First-principles data

Within r²SCAN+rVV10, polar orthorhombic (Pca21) Hf0.5Zr0.5O2 with Sr on 3.12% of the cation sites, compensating vacancies on 1.56% of the O sites and uncompensated vacancies on 3.12% of the O sites (stress-free, one quasi-random Zr16Hf15SrO61 cell) is found to have an average Born effective charge of Sr of 2.33 e, an average Born effective charge of Hf of 5.27 e, an average Born effective charge of Zr of 5.09 e and an average Born effective charge of O of -2.67 e.